{"formula": "CaSi2", "sg": "I4/mmm", "xc": "DFT-PBEsol", "density of states within about 0.2 eV of the Fermi level [states/eV per atom]": 0.405, "mean Fermi velocity [10⁵ m/s]": 6.788}